Simulation summary

* rocksalt zinc oxide (Fm-3m, cubic), shear strain of +3% between the [110] and [001] directions: GW (G0W0 from PBE) computed band-gap energy 1.8 eV; vs lab value: unstrained ZnO (phase not stated): band gap 3.44 eV (direct, extrapolated to 0 K)